DFT results

Q: What does r²SCAN give for an O atom (bonded to 1 In, 2 Ga and 1 Zn; 3.47 Å from the defect) at interstitial H (charge -1; as a hydroxyl; nearest metals Ga at 2.5 Å, Ga at 2.5 Å, Zn at 2.6 Å, Zn at 3.0 Å and In at 3.3 Å) in InGaZnO₄ (amorphous) (remark: not checked against measurements; a learned potential made the glass; it may ionize in a larger cell; metals trap two of the electrons, and in HSE06 such forms are almost never as stable as charge +1; includes a lasting rearrangement of the glass; without the cell's charged background, about 0.2 eV higher per unit of positive charge; with the core hole its sign may differ)?
A: The initial-state O 1s binding-energy shift (relative to its element's mean in the defect-free film) is -0.12 eV and the initial-state O 1s binding-energy shift (relative to the same atom without the defect) is 0.09 eV.